{"formula": "MgZrZn2", "case": "(110) thin film, film thickness ~9 Å", "xc": "DFT-HSE06", "work function φ [eV]": 3.84}
{"formula": "SrMgIrO6(11-20) surface", "sg": "P312, #149", "case": "7.8 Å thin film", "xc": "DFT-r2SCAN", "work function φ [eV]": 5.21}
{"formula": "Mg2Sc3Cu(1 1 0) surface", "sg": "P4/mmm, #123", "case": "9.2 Å thin film", "xc": "DFT (LDA)", "work function φ [eV]": 3.58}
{"formula": "BaMgAg", "sg": "P4/nmm", "case": "(100) surface, 9.4 Å film", "xc": "r2SCAN+SOC", "work function φ [eV]": 2.74}
{"formula": "IrZn2Ge", "case": "(0001) film, about 8 Å thick (on the ordered crystal's own axes), with Cu for the outermost Zn", "xc": "DFT-r2SCAN", "work function φ [eV]": 4.46}
{"formula": "Mg3HfPd4(1 1 0) surface", "sg": "P4/mmm, #123", "case": "9.2 Å thin film", "xc": "DFT-r2SCAN", "work function φ [eV]": 4.05}
{"formula": "CsIrS2(11-20) surface", "sg": "P63/mmc, #194", "case": "3.8 Å thin film", "xc": "DFT-r2SCAN", "remark": "doubtful", "work function φ [eV]": 2.35}
{"formula": "Ti4AlSb(1 1 0) surface", "sg": "C2/m, #12", "case": "13.6 Å thin film", "xc": "r2SCAN+SOC", "work function φ [eV]": 2.99}
{"formula": "AgCu2Al2(1 0 0) surface", "sg": "P4/mbm, #127", "case": "10.7 Å thin film", "xc": "DFT (LDA)", "work function φ [eV]": 4.55}
{"formula": "Ru2PtCuAl2", "sg": "P4/mmm", "case": "(110) surface, 8.5 Å film", "xc": "DFT-r2SCAN", "work function φ [eV]": 4.81}
{"formula": "Y2Fe3Si(10-10) surface", "sg": "P63/mmc, #194", "case": "4.4 Å thin film", "xc": "DFT-HSE06", "work function φ [eV]": 2.70}
{"formula": "Rh2In3(0001) surface", "sg": "P-3m1, #164", "case": "21.9 Å thin film", "xc": "r2SCAN+SOC", "work function φ [eV]": 4.34}
{"formula": "SnTe5", "case": "(100) thin film, ~11 Å thick, outermost Te replaced by Se", "xc": "DFT-PBEsol", "work function φ [eV]": 5.50}
{"formula": "Ta2Ru5As(1 0 0) surface", "sg": "Pbam, #55", "case": "10.8 Å thin film", "xc": "DFT-HSE06", "work function φ [eV]": 4.23}
{"formula": "Cu2HgSiSe2Te2(1 1 0) surface", "sg": "Fmm2, #42", "case": "8.9 Å thin film", "xc": "DFT-PBEsol", "work function φ [eV]": 5.09}
{"formula": "Ru(0001) surface", "sg": "R-3m, #166", "case": "4.3 Å thin film", "xc": "optB86b-vdW", "work function φ [eV]": 5.24, "experiment": "Ru (hcp, P63/mmc): work function 5.4 eV (single crystal, (0001) face)"}
{"formula": "Ta2AlO6", "sg": "P42/mnm", "case": "(100) surface, 4.6 Å film", "xc": "HSE03", "remark": "doubtful", "work function φ [eV]": 3.89}
{"formula": "Pd3AgCu2(10-10) surface", "sg": "P-3m1, #164", "case": "7.1 Å thin film", "xc": "DFT (LDA)", "work function φ [eV]": 5.09}
{"formula": "Cu2AsCl(11-20) surface", "sg": "P3m1, #156", "case": "6.6 Å thin film", "xc": "BLYP", "work function φ [eV]": 4.94}
{"formula": "Ru3Rh(1 0 0) surface", "sg": "Imm2, #44", "case": "5.4 Å thin film", "xc": "r2SCAN+SOC", "work function φ [eV]": 4.56}
{"formula": "YZn2Ga", "case": "(10-10) thin film, ~7 Å thick, indexed on the ordered crystal's axes, outermost Y replaced by La", "xc": "DFT-HSE06", "work function φ [eV]": 2.58}
{"formula": "AgSn4Se5", "sg": "I4/m", "case": "(110) surface, 6.5 Å film", "xc": "PBEsol+D3", "work function φ [eV]": 4.29}
{"formula": "AgP2VS6", "case": "neutral P-on-S antisite defect (site 2 of 3) in a sheet, 20-atom host supercell", "xc": "DFT-PBEsol", "remark": "not the ground state", "work function φ [eV]": 5.48}
{"formula": "PtCuAl", "sg": "F-43m", "case": "(110) surface, 8.2 Å film", "xc": "DFT-PBEsol", "work function φ [eV]": 4.66}
{"formula": "Zr6CuAs2", "case": "(10-10) film, about 13 Å thick (on the ordered crystal's own axes)", "xc": "DFT-PBEsol", "work function φ [eV]": 3.72}
{"formula": "Ba2Al(10-10) surface", "sg": "P-62m, #189", "case": "22.7 Å thin film", "xc": "DFT-HSE06", "work function φ [eV]": 2.03}
{"formula": "CoAgAl2(1 1 0) surface", "sg": "Fm-3m, #225", "case": "6.4 Å thin film", "xc": "TASK", "work function φ [eV]": 4.48}
{"formula": "InGa3AsSb3(0 1 0) surface", "sg": "Cm, #8", "case": "5.5 Å thin film", "xc": "DFT-PBEsol", "remark": "doubtful", "work function φ [eV]": 4.40}
{"formula": "ordered InP0.25As0.75(10-10) surface", "sg": "R-3m, #166", "case": "3.4 Å thin film", "xc": "DFT-HSE06", "work function φ [eV]": 4.50}
{"formula": "Ti2MoPd(1 1 0) surface", "sg": "Fm-3m, #225", "case": "4.4 Å thin film", "xc": "r2SCAN+SOC", "work function φ [eV]": 4.28}
{"formula": "Ru2ZnO6(1 0 0) surface", "sg": "P42/mnm, #136", "case": "9.1 Å thin film", "xc": "DFT-r2SCAN", "work function φ [eV]": 6.40}
{"formula": "ordered Sb2S0.5Te2.5", "case": "neutral Sb vacancy (site 3 of 4) in a sheet, 20-atom host supercell", "xc": "DFT-HSE06", "remark": "doubtful", "work function φ [eV]": 5.40}